Simulation summary

Compound  Space group  Case  Functional  Result
Cu  Fm-3m  in tension along [211], other stresses relaxed  DFT (r2SCAN)  smallest Christoffel matrix eigenvalue ρv² over all directions at 5% tensile strain 10.3 GPa; smallest Christoffel matrix eigenvalue ρv² over all directions at 7.5% tensile strain 1.7 GPa
NiAl$_{3}$  Pnma  cementite-type structure, axes c < a < b, in tension along [001], other stresses relaxed  DFT (r2SCAN)  smallest Christoffel matrix eigenvalue ρv² over all directions at 13.8% tensile strain 17.2 GPa
PtAl2  Fm-3m  fluorite-type structure, under a constant hydrostatic pressure of 4 GPa, in shear on (001) along [110], other stresses relaxed, stress and strain counted from the hydrostatic state  DFT (r2SCAN)  minimum eigenvalue of the acoustic tensor at 7% shear strain 18.5 GPa
Ru  Fm$\bar{3}$m  fully relaxed (111)[$\bar{1}$$\bar{1}$2] shear deformation  DFT (r2SCAN)  minimum eigenvalue of the acoustic tensor at 7% shear strain 120.8 GPa